Simulation summary

Within r2SCAN, ordered Ba0.5Sr0.5PdGa (space group P-3m1, trigonal) is found to have a position of the reflectivity dip of 410 nm and a R at the reflectance dip of 33 %.
HfZr5Co6 (space group Immm, orthorhombic) was studied in r2SCAN, where its nearest-neighbour bond length d(Hf–Co) equals 2.76 angstrom and its nearest-neighbour bond length d(Zr–Co) equals 2.76 angstrom.
Ac2MnFeO6 (space group Cmmm, orthorhombic) was studied in r2SCAN+U shifted to the HSE06 gap, where its n (E ∥ a, λ = 589 nm) equals 2.42, its refractive index nb at 589 nm equals 2.37 and its index of refraction for c-polarized light (589 nm) equals 2.36.
Within r2SCAN, Pd2CuAl (space group P4/mmm, tetragonal) is found to have an ε″ (interband, 3 eV) of 8.6 and an ε″ (interband, 5 eV) of 4.4.
Within r2SCAN, Ti3AgZn4 (space group Pmmm, orthorhombic) is found to have a mean Ti Bader volume of 12.2 Å3, a mean Ag Bader volume of 18.4 Å3 and a mean Zn Bader volume of 17.2 Å3.
Within r2SCAN+rVV10, CsNd2CuSe4 (space group Cmcm, orthorhombic) is found to have an average Bader charge of Cs of 0.77 e, an average Bader charge of Nd of 1.87 e, an average Bader charge of Cu of 0.35 e and an average Bader charge of Se of -1.22 e.
C14H14CoN2O4 (space group P-1) was studied in r2SCAN+rVV10, where its mean atomic volume equals 9.4 Å3/atom.
ScZr2ZnO (space group P4/mmm, tetragonal) was studied in r2SCAN, where its main component Vzz of the EFG tensor at O equals -1.16 ×10²¹ V/m², its EFG asymmetry parameter η at the O site equals 0.00, its magnitude of e²qQ/h at the O site equals 0.718 MHz and its highest NQR transition frequency for O equals 0.215 MHz.